{"formula": "Y3BiO7", "sg": "Cmcm", "xc": "DFT-PBEsol", "elastic Debye temperature [K]": 484.6}
{"formula": "Sc2GaN3", "sg": "P2/m", "xc": "DFT-PBEsol", "elastic Debye temperature [K]": 773.2}
{"formula": "TaPt", "sg": "P4/mmm", "xc": "DFT (LDA)", "elastic Debye temperature [K]": 346.9}
{"formula": "IrPd3", "sg": "Pm-3m", "xc": "DFT-PBEsol", "elastic Debye temperature [K]": 353.1}
{"formula": "Cd7Se2Te5", "sg": "C2/m", "xc": "DFT-PBEsol", "elastic Debye temperature [K]": 207.7}
{"formula": "RbLiCdS2", "sg": "P3m1", "xc": "DFT-PBEsol", "elastic Debye temperature [K]": 267.1}
{"formula": "Hf2TiSi6", "sg": "C222", "xc": "DFT-PBEsol", "elastic Debye temperature [K]": 529.2}
{"formula": "Ti6NbMoGe4", "sg": "C2/m", "xc": "DFT-PBEsol", "elastic Debye temperature [K]": 410.3}
{"formula": "Ba2AgAsO6", "sg": "I4/m", "xc": "DFT-PBEsol", "elastic Debye temperature [K]": 329.6}
{"formula": "InAlPAs", "sg": "P3m1", "xc": "DFT-r2SCAN", "elastic Debye temperature [K]": 343.5}
{"formula": "Mg2Pd2Al", "sg": "Immm", "xc": "DFT-HSE06", "elastic Debye temperature [K]": 301.9}
{"formula": "PbCd5Te6", "sg": "R3", "xc": "DFT-PBEsol", "elastic Debye temperature [K]": 115.3}